formula  symmetry  case  functional  calculated largest spacing between adjacent energy levels near the Fermi level [eV]  calculated occupied-unoccupied gap [eV]
Sc4AlN5  Immm  O substituting for N (site 2 of 3), 20% O  DFT (LDA)  0.453  0.000